First-principles data

[r²SCAN] O-vacancy defect near the interface of an amorphous La2O3 film on amorphous SiO2, d = 2.4 Å from interface 1 into a-La2O3, local coordination 3 × La (remark: one site in one model; a lower structure may be missing; the same calculation in HSE06 missed its lab check): transition level above valence band of amorphous La2O3 (+2/+1) = 2.47 eV